With HSE06 on r²SCAN geometries, we obtain for an extra In atom in porous organosilicate dielectric (SiCOH) with 2 CH3 : 3 Si (charge 0, mean over cells' lowest sites) (remark: not checked against measurements; the glass is a bond-switching model) an E_sol vs. isolated In atom of -0.20 eV.
With r²SCAN+rVV10 + harmonic transition-state theory on rescaled r²SCAN geometries and vibrations, we obtain for O migration by the interstitial mechanism in V (Im-3m) (remark: the same calculation in r2SCAN missed its lab check on diffusivities; run without spin, though r2SCAN would give the crystal moments) a log₁₀ D (D in m²/s) at 100 °C of -24.7, a log₁₀ D (D in m²/s) at 400 °C of -16.7, a log₁₀ D (D in m²/s) at 800 °C of -13.0, an apparent activation energy of the diffusion coefficient at 400 °C of 1.33 eV and a log₁₀[D₀/(m² s⁻¹)] at 400 °C of -6.7.
With scalar-relativistic MP2, we obtain for an isolated neutral Zn–La atom pair (lowest electronic state found, head-on collision, by centre-of-mass energy) (remark: not checked against measurements) an internuclear separation at closest approach for E = 10 eV of 1.726 angstrom, an internuclear separation at closest approach for E = 30 eV of 1.428 angstrom, an internuclear separation at closest approach for E = 100 eV of 1.125 angstrom, an internuclear separation at closest approach for E = 300 eV of 0.884 angstrom, an internuclear separation at closest approach for E = 1000 eV of 0.651 angstrom and an internuclear separation at closest approach for E = 3000 eV of 0.4635 angstrom.
With r2SCAN, we obtain for an O atom (bonded to 1 In and 2 Ga; 3.71 Å from the defect) at interstitial H (charge -1; as H on metal; nearest metals In at 1.7 Å, In at 3.0 Å, Ga at 3.2 Å, In at 3.3 Å and Zn at 3.6 Å) in InGaZnO₄ (amorphous, low density, 4.75 g/cm³) (remark: not checked against measurements; a learned potential made the glass; usually not the lowest form at this charge; without the cell's charged background, about 0.2 eV higher per unit of positive charge; with the core hole its sign may differ) an initial-state O 1s core-level binding energy shift relative to the O average in the defect-free film of 0.38 eV and an initial-state O 1s core-level binding energy shift relative to the same atom in the defect-free structure of 0.05 eV.
With r²SCAN + T-matrix and Boltzmann transport, we obtain for a substitutional Br impurity in Si (silicon) (charge +1, no free-carrier scattering, 1e20 defects/cm³) (remark: this method missed its lab check on dopants that give free carriers; rough, as its electronic state depends on the k-points) a phononic thermal conductivity kph at 200 K of 86.0 W/mK, a phononic thermal conductivity kph at 400 K of 50.7 W/mK and a phononic thermal conductivity kph at 600 K of 37.0 W/mK.
With HSE06, we obtain for Ag on Hf's site in monoclinic HfO2 (P21/c) (net spin 1 μB at charge -2 and 0 μB at charge -3) a generalized coordinate change ΔQ, charge states -2/-3 of 4.70 amu^½ Å and a largest atom displacement on changing charge state, -2/-3 of 0.41 angstrom.
Calculations on a surface Ru atom (bonded to O and 9 Ru, and to 2 C of the adsorbate; 0.9 Å below the adsorbate-free surface's top heavy atom) beside intact adsorbed CoCp(CO)2 on Ru(0001) surface with a 1/4 ML p(2×2) oxygen adlayer in hcp hollow sites (coverage 0.99 per nm²) with PBEsol ΔSCF on r²SCAN+rVV10 geometries (remark: its lab check passed, but had no case like this) yield a BE(Ru 3d5/2) relative to the Fermi edge with single-line experimental calibration of 280.19 eV and a ruthenium 3d5/2 core-electron binding energy shift (ΔCEBE) from the same level in the substrate of 0.20 eV.
With LAK + a wind-force scattering model, we obtain for the hop of a single In impurity into an adjacent Ir vacancy in Ir (iridium) (Fm3̄m) (2.72 Å jump with fractional vector 0, 0.5, 0.5) (remark: the same calculation in r2SCAN missed its lab check; its sign is often wrong in transition metals) an electron-wind coefficient K = Z*_wind ρ for current along the jump (negative for a push along the electron flow) of 46 μΩ cm.
Calculations on the reaction C6H6* → cyclo[CCHCHCHCHCH]* + H* on Cu(111) with rev-vdW-DF2 yield a transition-state C–H bond length for the bond being broken of 1.78 angstrom, a ν‡ (magnitude of the imaginary frequency, fixed slab) of 747 cm-1, a net Bader charge of the adsorbate at the transition state of -0.28 e and a ΔZPE‡ (forward) of -0.20 eV.
With DD-PBE0 on HSE06 geometries, we obtain for a substitutional Si impurity at the Al site neighboring a vacancy on the O sublattice in α-alumina (charge 0, spin 1/2, about C1 symmetry, nucleus: Al with 5 O at 1.85 to 2.00 Å, 3.48 Å from the atom with the most spin) (remark: this charge is never the stable one) a ²⁷Al quadrupolar coupling constant of -3.14 MHz and a Voronoi spin population of the atom of 0.166 electrons.
With HSE06 (partly with r²SCAN force constants) + T-matrix and Boltzmann transport, we obtain for a substitutional Mg impurity at the Ga site in GaN (gallium nitride) (charge -1, no free-carrier scattering, averaged over directions) (remark: the same calculation in r2SCAN missed its lab check on dopants that give free carriers; the defect's scattering is probably a little low) a defect density threshold for 10% suppression of κph at T = 300 K of 2e+19 per cm³ and a defect density threshold for 50% suppression of κph at T = 300 K of 3.4e+20 per cm³.
With r2SCAN, we obtain for an Al-on-Zr antisite in Al₃Zr (zirconium trialuminide) (I4/mmm) (D023 structure) an Ω_rel (supercell size: 200 sites) of -1.5 Å^3, a shortest defect–Al distance of 2.79 angstrom, an Al defect-atom offset from the site center, Δr of 0.24 angstrom and a Bader charge of the Al defect atom of 0.06 e.
Calculations on the gas-phase reaction MoHCl3(thf)2 → MoCl2(thf)2 + HCl (thf: tetrahydrofuran) with PBE0-D3(BJ) (remark: not checked against measurements) yield a ΔH_298K for the reaction of 99.1 kJ mol⁻¹ and a ΔS of reaction at T = 298 K and p = 1 bar of 164 J/(mol K).
With RPBE ΔSCF on r²SCAN+rVV10 geometries, we obtain for a Cl atom (in Cl2MoO; bonded to Mo) of the adsorbed product of the step MoO2Cl2 → MoOCl2* + O* on clean Al(111) (coverage 0.91 per nm²) (remark: its lab check passed, but had no case like this; the product may have lower forms) a BE(Cl 2p3/2) relative to the Fermi edge with single-line experimental calibration of 198.12 eV.
Calculations on 2D NbOI₂ (monolayer, NbOI₂ prototype) (relaxed from a polar start) with LDA (remark: not checked against measurements; it has no polar well) yield a VBM energy with the top-side vacuum level set to zero of -5.396 eV and a conduction band edge with respect to the vacuum level above the slab of -4.793 eV.
Calculations on monolayer WS₂ with an adsorbed Mo_4 cluster (lowest heaped or upright form) with r²SCAN+rVV10 yield a d_min(Mo-Mo) in the cluster of 2.08 angstrom, a min. distance to a surface sulfur atom of 2.27 angstrom, a Q_Bader of the cluster of 1.62 e, a net spin magnetisation of the cluster by Hirshfeld partitioning of 0.0 μ_B and a binding energy of the cluster to the surface, relative to the free cluster in the same frozen geometry (positive if bound) of 4.38 eV.
Calculations on gas-phase Ti(OH)₃ fragmentation yielding Ti(OH)₂ and OH with ωB97M-V//ωB97X-D3(BJ) (remark: not checked against measurements) yield an energy required to break the bond at T = 0 K of 5.05 eV.
Calculations on the gas-phase ligand exchange Co(CH2CHCH2)(CO)3 + SiH2Cl2 → CoH(CO)3 + SiHCl2CH2CHCH2 with transition-state theory with Eckart tunneling on PBE0-D3(BJ)//ωB97X-D3(BJ) (remark: not checked against measurements; part of the path wasn't followed, so the barrier may be higher) yield a base-10 logarithm of the limiting high-pressure rate constant k∞ in cm³ molecule⁻¹ s⁻¹ at 100 °C of -29.3, a base-10 logarithm of the limiting high-pressure rate constant k∞ in cm³ molecule⁻¹ s⁻¹ at 200 °C of -26.3, a base-10 logarithm of the limiting high-pressure rate constant k∞ in cm³ molecule⁻¹ s⁻¹ at 300 °C of -24.3 and a base-10 logarithm of the limiting high-pressure rate constant k∞ in cm³ molecule⁻¹ s⁻¹ at 400 °C of -22.9.
Calculations on lithium atoms randomly occupying aluminum lattice sites in Al₃Li (Pm3̄m) (5.8 per 100 lattice sites, or 8% of the Al sites) with PBEsol yield a minimum interatomic distance r_min for Li-Li pairs of 2.74 angstrom, a minimum interatomic distance r_min for Li-Al pairs of 2.76 angstrom and a minimum interatomic distance r_min for Al-Al pairs of 2.77 angstrom.
With PW6B95-D3(BJ)//ωB97X-D3(BJ), we obtain for the gas-phase proton-transfer reaction BCl₃ + CH₃CH(CH₃)OH → BCl₂OCH(CH₃)₂ + HCl (remark: the same calculation in ωB97M-V missed its lab check on activation energies) an enthalpy barrier at 298 K with respect to the free reactants on the singlet potential energy surface of 17.4 kJ mol⁻¹.
With HSE06 on r²SCAN geometries, we obtain for an In atom (bonded to 6 O; 3.84 Å from the defect) at an O vacancy holding one H (charge -1; as H on metal; the missing O was bonded to 3 In and 1 Zn; nearest metals Zn at 1.6 Å, In at 2.1 Å, In at 2.2 Å, In at 3.6 Å and In at 3.7 Å) in amorphous oxide with a metal composition of In:Ga:Zn = 4:1:1 (remark: such values missed their lab check, which had only other elements; a learned potential made the glass; it may ionize in a larger cell; metals trap two of the electrons, and in HSE06 such forms are almost never as stable as charge +1; includes a lasting rearrangement of the glass) a ¹¹⁵In nuclear quadrupole coupling constant (C_Q) of 143 MHz.
With optB88-vdW//rev-vdW-DF2, we obtain for SiHF₂* → SiHF* + F* on the Si-terminated tetragonal WSi₂(112) surface (remark: the same calculation in rev-vdW-DF2 missed its lab check; the surface itself rearranges; no saddle, as the path falls straight to the products) a peak energy of the proposed reaction pathway with respect to the adsorbed reactant of 0.37 eV.
With ωB97M-V//r²SCAN+rVV10, we obtain for the ligand transfer F* + SiCl(CH3)3 → Cl* + SiF(CH3)3, which hands Cl to a top La atom (originally bonded to 9 F) on (0001) facet of LaF₃ (1.33 nm² cell) (remark: r2SCAN+rVV10 missed its lab check on barriers; includes a rearrangement after desorption) an Ea,overall (largest rise from any state to a later one, incl. desorption) of 0.71 eV.
Calculations on the symmetric (302)[010] tilt boundary of a rutile SnO₂ bicrystal with r2SCAN (remark: not checked against measurements) yield a perfect-crystal cleavage energy for the planes of the boundary of 4.29 J/m².